First-principles data

Crystal	Case	Theory	Remark	Result
monoclinic HfO₂(001) after amination to coverages of 3.8 nm⁻² bridging NH₂ and 3.8 nm⁻² bridging OH	RuO4 adsorbed, 1.06 nm² cell, gas at 10 Pa	transition-state theory on optB88-vdW//r2SCAN+rVV10	not checked against measurements; includes a rearrangement of the surface; the slab has a lower form	lg θeq for molecular adsorption at 250 °C, with no reactions considered -5.7
clean TiN(100)	reaction GaCl3 → GaCl2* + Cl* at a full inhibitor layer of aniline (bound by aniline → C6H6N* + ½ H2; 4.5 per nm²), 1.78 nm² cell	r2SCAN+rVV10	not checked against measurements; from a constrained structure, not a true saddle; other bonds change too; the top may be a constrained point on the way into the layer	transition-state energy relative to the separated reactants 0.13 eV; TS energy on the inhibited surface relative to that on the uninhibited surface, each at its best site 3.18 eV
bare W(110) surface	reaction Hf(MeCp)2Me2 → Hf(MeCp)Me2* + MeCp* (Hf(MeCp)2Me2 = dimethylbis(methylcyclopentadienyl)hafnium) at a full inhibitor layer of acetic acid (bound by AcOH → C2H3O2* + ½ H2; 7.4 per nm²), less one molecule per cell,, 1.48 nm² cell, gas at 10 Pa	transition-state theory on rev-vdW-DF2//r2SCAN+rVV10	not checked against measurements; a surface atom is drawn up, over an unknown barrier; from a constrained structure, not a true saddle; its electronic state is in doubt; the inhibitors move aside, over an unknown barrier; with estimated vibrations	common logarithm of the forward reaction rate coefficient (per second, from the adsorbed state) at 250 °C -50.8
methylated a-SiO₂ (SiOCH model) with 2.8 Si-CH₃ and 1.4 OH per nm²	reaction O-[C3H9Si]* + Ni(dmap)2 → O-Ni(dmap)* + [C3H9Si]dmap (Ni(dmap)2 = bis(1-dimethylamino-2-propoxo)nickel) at a full inhibitor layer of (dimethylamino)trimethylsilane (bound by SiMe3(NMe2) + H* → SiC3H9* + C2H7N; 0.7 per nm²), 1.45 nm² cell	HSE06-D3(BJ)//r2SCAN+rVV10	not checked against measurements; an unconfirmed saddle; one patch of a glass that a learned potential made; the slab may have a lower form	transition-state energy relative to the separated reactants 1.32 eV; activation energy Ea referenced to the adsorbed state 2.30 eV
bare Ru(0001) surface	reaction C4H10N* + H2 → BuNH2 + H* at a full inhibitor layer of butylamine (bound by BuNH2 → C4H10N* + ½ H2; 2.5 per nm²), 1.57 nm² cell, gas at 10 Pa	transition-state theory on optB88-vdW//r2SCAN+rVV10	r2SCAN+rVV10 missed its lab check on layers' densities and losses; a lower path may exist	log10(k_rev/s⁻¹) at 250 °C 1.2; log10 of the probability of reaction per gas-surface collision at 250 °C -4.9